- clean Ni(111), N atom (in H3N2; bonded to H and N, and to 2 Ni of the surface) of the adsorbed product of the step N2H4 → NHNH2* + H* (N2H4 dissociates at a bond to H), coverage 1.20 per nm²: RPBE ΔSCF on r²SCAN+rVV10 geometries (remark: the product may have lower forms) N 1s core-level binding energy (CLBE, Fermi-level reference, aligned to one measured peak) 398.96 eV
- clean Cu(111), N atom (bonded to 2 H and Si, and to Cu of the surface) of intact adsorbed SiMe3(NH2), coverage 1.14 per nm²: r²SCAN ΔSCF on r²SCAN+rVV10 geometries (remark: its lab check passed, but had no case like this) N 1s core-level binding energy (CLBE, Fermi-level reference, aligned to one measured peak) 398.91 eV
- bare Ge(100), with buckled dimers (p(2×2)), N atom (in C4H13N2Si; bonded to 2 C and Si, and to Ge of the surface) of the adsorbed product of the step SiH(NMe2)3 → SiH(NMe2)2* + NMe2*, coverage 0.78 per nm²: r²SCAN ΔSCF on r²SCAN+rVV10 geometries (remark: its lab check passed, but had no case like this; the product may have lower forms) E_B(N 1s) (adsorbate-free surface E_vac = 0, calibrated to one experimental line) 404.42 eV
- clean (10-10) surface of GaN, surface N atom (bonded to 3 Ga, and to C of the adsorbate; 0.1 Å below the adsorbate-free surface's top heavy atom) beside intact adsorbed HCOOH, coverage 1.01 per nm²: r²SCAN ΔSCF on r²SCAN+rVV10 geometries (remark: its lab check passed, but had no case like this; at best metastable, as a reacted form is lower) E_B(N 1s) (adsorbate-free surface E_vac = 0, calibrated to one experimental line) 401.99 eV, N 1s CLS relative to the substrate component 0.20 eV, initial-state component of the N 1s binding energy shift with respect to the substrate line -0.33 eV, final-state contribution to the N 1s core-level shift relative to the substrate peak 0.53 eV
- clean (100) surface of TiN, surface N atom (bonded to 5 Ti, and to Ti of the adsorbate; level with the adsorbate-free surface's top heavy atom) beside the adsorbed product of the step Ti(OiPr)4 → Ti(OiPr)3* + OiPr*, coverage 0.86 per nm²: r²SCAN ΔSCF on r²SCAN+rVV10 geometries (remark: its lab check passed, but had no case like this; not fully relaxed in its magnetic state; the product may have lower forms; the hole is probably overscreened in this small cell) N 1s core-level binding energy (CLBE, Fermi-level reference, aligned to one measured peak) 397.50 eV, N 1s CLS relative to the substrate component 0.28 eV, final-state contribution to the N 1s core-level shift relative to the substrate peak 0.04 eV
- Ru(0001) slab with H adatoms in threefold fcc sites at full monolayer coverage, N atom (in a molecule with no bond to the surface; bonded to 2 C and Si) of intact adsorbed SiMe3(NMe2), coverage 0.99 per nm²: PBEsol ΔSCF on r²SCAN+rVV10 geometries (remark: its lab check passed, but had no case like this; the hole is probably overscreened in this small cell) N 1s core-level binding energy (CLBE, Fermi-level reference, aligned to one measured peak) 397.99 eV
- hydroxylated monoclinic HfO2(-111), with 2.3 terminal OH and 2.3 bridging OH per nm², N atom (in C4H13N2OSn; bonded to 2 C and Sn, and to Hf of the surface) of the adsorbed product of the step O-Sn(NMe2)3* + H2O → O-Sn(NMe2)2(OH)* + HNMe2 (earlier: Sn(NMe2)4 binds at O-H and loses NMe2 as HNMe2), coverage 0.76 per nm²: PBEsol ΔSCF on r²SCAN+rVV10 geometries (remark: its lab check passed, but had no case like this; the product may have lower forms) E_B(N 1s) (adsorbate-free surface E_vac = 0, calibrated to one experimental line) 403.61 eV
- (0001) face of wurtzite-structure ZnO after hydroxylation, carrying 5.6 OH bridges per nm², N atom (bonded to 2 C and Si, and to Zn of the surface) of intact adsorbed SiMe3(NMe2), coverage 0.92 per nm²: HSE06 ΔSCF on r²SCAN+rVV10 geometries (remark: its lab check passed, but had no case like this; the slab has an unscreened polarization field; the slab's own field lowers the top's lines by roughly 0.2 eV against the substrate's; a bond of the surface opens) E_B(N 1s) (adsorbate-free surface E_vac = 0, calibrated to one experimental line) 403.10 eV
- bare AlN(10-10), N atom (in C2H6N; bonded to 2 C, and to Al of the surface) of the adsorbed product of the step Ti(NMe2)4 → Ti(NMe2)3* + NMe2*, coverage 1.08 per nm²: PBEsol ΔSCF on r²SCAN+rVV10 geometries (remark: its lab check passed, but had no case like this; the product may have lower forms) E_B(N 1s) (adsorbate-free surface E_vac = 0, calibrated to one experimental line) 402.71 eV, N 1s CLS relative to the substrate component 1.36 eV
- pristine β-Si3N4(10-10), surface N atom (bonded to 3 Si; 2.0 Å below the adsorbate-free surface's top heavy atom) beside reacted ZrCl4 (split into Cl2Zr (on N and Si) and 2 × Cl (on Si)), coverage 0.76 per nm²: HSE06 ΔSCF on r²SCAN+rVV10 geometries (remark: its lab check passed, but had no case like this; other products may be lower) E_B(N 1s) (adsorbate-free surface E_vac = 0, calibrated to one experimental line) 403.78 eV, N 1s CLS relative to the substrate component 0.19 eV
- clean W(110), N atom (in C12H30MoN4; bonded to C and Mo, and to W of the surface; one of 2 alike) of reacted Mo(NtBu)2(NMe2)2 (split into C10H24MoN3 (on W) and C2H6N (on W)), coverage 0.67 per nm²: RPBE ΔSCF on r²SCAN+rVV10 geometries (remark: its lab check passed, but had no case like this; other products may be lower) N 1s core-level binding energy (CLBE, Fermi-level reference, aligned to one measured peak) 396.96 eV
- (111) facet of In2O3 in the bixbyite structure, hydroxylated to 3.4 bridging OH per nm², N atom (in C6H18N3Ti; bonded to 2 C and Ti) of the adsorbed product of the step O-H* + Ti(NMe2)4 → O-Ti(NMe2)3* + HNMe2, coverage 0.56 per nm²: PBEsol ΔSCF on r²SCAN+rVV10 geometries (remark: its lab check passed, but had no case like this; the product may have lower forms) E_B(N 1s) (adsorbate-free surface E_vac = 0, calibrated to one experimental line) 402.72 eV
- silanol-terminated SiO2 (α-cristobalite, (101) face) with 4.9 single ≡Si–OH sites per nm², N atom (in C4H12NO3Si; bonded to 2 C and Si; accepting an H bond from O) of the adsorbed product of the step O-SiH2(NEt2)* + O3 → O-SiH(NEt2)(OOOH)* (earlier: SiH2(NEt2)2 binds at O-H and loses NEt2 as HNEt2), coverage 0.61 per nm²: PBEsol ΔSCF on r²SCAN+rVV10 geometries (remark: its lab check passed, but had no case like this; the product may have lower forms) E_B(N 1s) (adsorbate-free surface E_vac = 0, calibrated to one experimental line) 404.51 eV
- Si(100)-2×1 surface saturated with H–Si–Si–OH dimers, all oriented the same way within a row, N atom (bonded to 2 C and Al; accepting an H bond from O) of intact adsorbed Al(NMe2)3, coverage 0.85 per nm²: PBEsol ΔSCF on r²SCAN+rVV10 geometries (remark: its lab check passed, but had no case like this; the surface is metastable, as it has a lower form; at best metastable, as a reacted form is lower) E_B(N 1s) (adsorbate-free surface E_vac = 0, calibrated to one experimental line) 402.55 eV
- clean Pd(111), N atom (bonded to 2 C and Si, and to Pd of the surface) of intact adsorbed SiMe3(NMe2), coverage 0.95 per nm²: r²SCAN ΔSCF on r²SCAN+rVV10 geometries (remark: its lab check passed, but had no case like this) N 1s core-level binding energy (CLBE, Fermi-level reference, aligned to one measured peak) 398.74 eV
- clean Mo(110), N atom (in C8H20N2Si; bonded to 2 C and Si) of reacted SiH2(NEt2)2 (split into C8H21N2Si (on Mo) and H (on Mo)), coverage 0.65 per nm²: RPBE ΔSCF on r²SCAN+rVV10 geometries (remark: its lab check passed, but had no case like this; other products may be lower) N 1s core-level binding energy (CLBE, Fermi-level reference, aligned to one measured peak) 398.20 eV